Computed values

The reaction O-[C2H6ClSi]* + Hf(NMe2)4 → O-Hf(NMe2)3* + [C2H6ClSi]NMe2 (Hf(NMe2)4 = tetrakis(dimethylamido)hafnium) at a full inhibitor layer of dichlorodimethylsilane (bound by SiMe2Cl2 + H* → SiC2H6Cl* + HCl; 2.8 per nm²), less one molecule per cell, on a-SiO2 (4.1 OH/nm²) (in-plane cell area 1.45 nm², pressure of the gas 10 Pa) was studied in transition-state theory on optB88-vdW//r2SCAN+rVV10 (remark: not checked against measurements; from a constrained structure, not a true saddle; one patch of a glass that a learned potential made; the slab has a lower form; the true top may be higher; with estimated vibrations), where its log10 of the first-order rate constant for reaction of the adsorbed species, in s⁻¹, at 250 °C equals 0.9.